Simulation summary

r²SCAN run on amorphous InGaZnO4 of low density (5.53 g/cm³), Ga atom (bonded to 4 O; 3.98 Å from the defect) at an O vacancy holding two H (charge +2; as one H on metal and a hydroxyl; the missing O was bonded to 1 Ga and 2 Zn; nearest metals Ga at 2.1 Å, Zn at 2.2 Å, Zn at 2.5 Å, Zn at 3.3 Å and Ga at 3.9 Å) (remark: such values missed their lab check; a learned potential made the glass) finished: NQCC C_Q for Ga-71 = 17.0 MHz, ηQ = 0.73
r²SCAN-D4//ωB97X-D3(BJ) run on Mo(OH)⁻ formation by electron attachment to gas-phase MoF(OH) with loss of a neutral fluorine atom (remark: not checked against measurements) finished: minimum energy thermochemically required for the reaction at 0 K = 4.90 eV
RPBE on rescaled r²SCAN geometries run on Cu (Fm-3m), substitutional Cl-P pair (both on Cu sites), 3.65 Å pair in a 108-site cell, parent sites 3.57 Å apart, 4 host atoms common to both first shells (remark: the same calculation in r2SCAN missed its lab check on indium's pairs in Cu and Ag) finished: binding energy (positive for attraction) = 0.111 eV
HSE06 on r²SCAN+rVV10 geometries run on cation-anion co-doped HfO2 (Al on 6.25% of metal sites, F on 3.12% of anion sites) in the antipolar orthorhombic Pbca phase, σ = 0, single SQS configuration, Hf30Al2O62F2 (remark: not checked against measurements) finished: highest occupied electronic level measured from that of the polar Pca2_1 structure, with energies lined up at the anions = 0.09 eV, conduction band edge relative to that of the polar Pca21 phase, with levels aligned at the anions = -0.17 eV
CCSD(T)//PBE0-D3(BJ) run on gas-phase reaction SiMe3(OiPr) → SiMe3 + OiPr (remark: not checked against measurements) finished: enthalpy of bond dissociation at 298 K = 503.0 kJ/mol
transition-state theory on HSE06-D3(BJ)//r²SCAN+rVV10 with a ωB97M-V cluster correction run on α-cristobalite SiO2(101) with 4.9 F per nm², etch step (*O)SiF3 + HF(g) + HF(g) → *OH + HF(g) + SiF4(g) (HF breaking the last Si-O back bond, with a second HF as the proton's relay; once the site has reacted with 2 HF), 1.63 nm² cell (remark: r2SCAN+rVV10 missed its lab check on barriers; a lower adsorbed state, with the proton already passed, may exist) finished: log10 of the forward rate constant (s⁻¹) at 25 °C, starting from the adsorbed reactant = -10.4, log10 of the forward rate constant (s⁻¹) at 250 °C, starting from the adsorbed reactant = -0.9, log10 of the forward rate constant (s⁻¹) at 600 °C, starting from the adsorbed reactant = 4.1
LAK on r²SCAN geometries run on amorphous 5:1:3 indium-gallium-zinc oxide, In atom (bonded to 6 O; 2.58 Å from the defect) at an O vacancy (charge 0; the missing O was bonded to 4 In; nearest metals In at 1.7 Å, In at 1.9 Å, In at 2.1 Å, In at 2.6 Å and Zn at 3.2 Å) (remark: such values missed their lab check, which had only other elements; a learned potential made the glass; it may ionize in a larger cell) finished: ¹¹⁵In NMR quadrupolar coupling parameter C_Q = 160 MHz
r²SCAN run on a-In-Ga-O (cation ratio In:Ga = 1:1), O atom (bonded to 3 In and 1 Ga; 3.38 Å from the defect) at interstitial H (charge -1; as H on metal; nearest metals Ga at 1.7 Å, In at 2.0 Å, In at 2.7 Å, Ga at 3.0 Å and In at 3.6 Å) (remark: not checked against measurements; a learned potential made the glass; usually not the lowest form at this charge; without the cell's charged background, about 0.2 eV higher per unit of positive charge; with the core hole its sign may differ) finished: ΔEB(O 1s, initial state) with respect to the pristine-film O average = 0.14 eV, O 1s binding energy shift in the initial-state approximation, relative to the same atom without the defect = -0.24 eV
rev-vdW-DF2//r²SCAN+rVV10 run on δ-ZnCl2(100), reaction Zn(Me2amd)* + Cl* → Zn vacancy + ZnCl(Me2amd)(g) (Me2amd = N,N'-dimethylacetamidinate) at a top Zn atom (originally bonded to 4 Cl), 1.82 nm² cell (remark: not checked against measurements) finished: ΔE_des of the etch product = 2.45 eV
HSE06 run on threefold-coordinated N with a dangling bond (bonded to three Ga) near the Al2O3/GaN(0001) interface, 1.0 Å into the GaN from interface 2, the N face, (000-1), of GaN against Al2O3, total charge 0, reaction: N• + H2 → N-H + H (remark: one path at one site in one model; not checked against measurements) finished: apparent activation energy relative to the separated neutral dangling bond and gas-phase H2 = 0.56 eV, energy of the final state with respect to the neutral dangling bond plus free H2 = 0.01 eV, reaction energy from isolated reactants to isolated products = -0.28 eV
scalar-relativistic MP2 run on single gas-phase pair of neutral Fe and Ge atoms, lowest-energy state found, with respect to the isolated atoms (remark: not checked against measurements) finished: interatomic potential at 0.25 Å = 8749.5 eV, interatomic potential at 0.3 Å = 5693.1 eV, interatomic potential at 0.35 Å = 3916.3 eV, interatomic potential at 0.7 Å = 428.4 eV, interatomic potential at 0.8 Å = 261.2 eV, interatomic potential at 0.9 Å = 158.7 eV
DD-r²SCAN run on 3C-SiC (F-43m), defect pair of an interstitial H atom and an interstitial H atom (H_i–H_i), lowest-energy structure taken separately for each charge (remark: the pair may not be bound; not checked against measurements) finished: minimum eigenvalue of the elastic dipole tensor P(q = +2), electron chemical potential at the VBM (positive for a defect that expands the host) = -1.3 eV, middle eigenvalue of the elastic dipole tensor, charge state +2, EF at the valence band maximum (positive for lattice expansion) = 10.3 eV, maximum principal elastic dipole, charge +2, EF − E_VBM = 0 (positive for expansion) = 11.4 eV
HSE06 on r²SCAN+rVV10 geometries run on w-Al0.83Sc0.17N:Ga with Ga at 16.7% of cation sites, zero pressure, single Al32Sc8Ga8N48 SQS realization, uniform (no nucleation or domain walls) switching through the layered hexagonal structure finished: computed band gap (at the transition state) = 3.56 eV
r²SCAN+rVV10 run on β-Si3N4(0001) surface terminated with 6.0 OH nm⁻² and 6.0 NH nm⁻², reaction O-H* + RuCpEt(CO)2 → O-Ru(C5H5)(CO)2* + C2H6 (RuCpEt(CO)2 = dicarbonyl(cyclopentadienyl)(ethyl)ruthenium), simulation cell cross-section 1.50 nm² (remark: the slab has a lower form) finished: d_Ru-O (new bond, product state) = 2.07 angstrom
r²SCAN+rVV10 run on 2H-WSe2 (P63/mmc) substitutionally doped with phosphorus to 5.0×10²⁰ cm⁻³ (1.56% of the selenium sites), bulk layered crystal, periodic array of neutral dopants, at the undoped r2SCAN+rVV10 lattice, site symmetry 3m (remark: not checked against measurements) finished: mean bond distance between the phosphorus atom and its first neighbours = 2.422 angstrom, displacement of the P atom from its ideal lattice site = 0.13 angstrom, mean undoped-host bond length at the substitution site = 2.533 angstrom
transition-state theory on rev-vdW-DF2//r²SCAN+rVV10 run on amorphous Ta2O5 with 4.7 OH/nm², HfCl4 adsorbed on a full inhibitor layer of ethanol (bound by EtOH + OH* → C2H5O* + H2O; 4.7 per nm²), less one molecule per cell,, simulation cell cross-section 1.27 nm² (remark: not checked against measurements; one patch of a glass that a learned potential made; the slab has a lower form; with estimated vibrations) finished: Arrhenius parameter Ea of molecular desorption at 250 °C = 1.02 eV, base-10 logarithm of the rate constant for desorption of the intact molecule in s⁻¹ at 150 °C = 5.3, base-10 logarithm of the rate constant for desorption of the intact molecule in s⁻¹ at 250 °C = 7.6, base-10 logarithm of the rate constant for desorption of the intact molecule in s⁻¹ at 350 °C = 9.2